Computed values

Al4 Cr1 (001) (#87) (10.3 Å thin film) was studied in r²SCAN, where its density of states within about 0.2 eV of the Fermi energy equals 0.400 states/eV per atom, its spin polarisation in the vicinity of the Fermi level equals -22.56 % and its largest atomic spin magnetic moment equals 3.795 μB.